First-principles data

crystal  case  method  remark  result
α-cristobalite SiO2(101) slab with single (Q3) silanols at a coverage of 4.9 nm⁻²  O atom (in C7H9MgO3; bonded to 2 O) of the adsorbed product of the step O-Mg(EtCp)* + O3 → O-Mg(EtCpO3)* (earlier: Mg(EtCp)2 binds at O-H and loses EtCp as EtCpH), coverage 0.61 × 10¹⁴ cm⁻²  HSE06 ΔSCF on r2SCAN+rVV10 geometries  its lab check passed, but had no case like this; the product may have lower forms; less sure, as electrons probably drifted into a level that the hole pulls down  O 1s BE (vs. E_vac of the adsorbate-free surface, one-point calibration to experiment) 539.17 eV; O 1s relative binding energy (substrate line set to zero) 1.22 eV
pristine Al(111)  O atom (bonded to N, and to Al of the surface) of intact adsorbed N2O, coverage 0.91 × 10¹⁴ cm⁻²  RPBE ΔSCF on r2SCAN+rVV10 geometries  its lab check passed, but had no case like this; at best metastable, as a reacted form is lower  O 1s binding energy (referenced to the Fermi level, calibrated to one measured line) 531.13 eV
surface-fluorinated bixbyite Y2O3(111) (3.1 F_br/nm²)  O atom (in C2H3O2; bonded to C, and to 2 Y of the surface) of reacted acetic acid (split into C2H3O2 (on Y) and H (on O)), coverage 0.52 × 10¹⁴ cm⁻²  r2SCAN ΔSCF on r2SCAN+rVV10 geometries  its lab check passed, but had no case like this; other products may be lower  O 1s BE (vs. E_vac of the adsorbate-free surface, one-point calibration to experiment) 536.64 eV; O 1s relative binding energy (substrate line set to zero) 2.67 eV; O 1s initial-state shift vs. the substrate line 1.55 eV; final-state component of the O 1s CLS (referenced to the substrate line) 1.12 eV
hydroxylated wurtzite ZnO(0001), with 5.6 bridging OH per nm²  surface O atom (bonded to H and 2 Zn; donating an H bond to O; 0.1 Å above the adsorbate-free surface's top heavy atom) beside the adsorbed product of the step O-In(NMe2)2* + H2O → O-In(NMe2)(OH)* + HNMe2 (earlier: In(NMe2)3 monomer binds at O-H and loses NMe2 as HNMe2), coverage 0.92 per nm²  HSE06 ΔSCF on r2SCAN+rVV10 geometries  its lab check passed, but had no case like this; the slab has an unscreened polarization field; the slab's own field lowers the top's lines by roughly 0.2 eV against the substrate's; the product may have lower forms  O 1s BE (vs. E_vac of the adsorbate-free surface, one-point calibration to experiment) 533.32 eV; O 1s relative binding energy (substrate line set to zero) 0.20 eV